Calculated properties

With binary-encounter-Bethe (BEB) theory on Hartree-Fock orbitals with an ωB97M-V threshold, we obtain for gaseous RuH2Cl2 (name: dichlorodihydridoruthenium) (remark: not checked against measurements) a total ionisation cross section σ$_{ion}$ for 12 eV electrons of 0.0873 Å² and a total ionisation cross section σ$_{ion}$ for 15 eV electrons of 1.21 Å².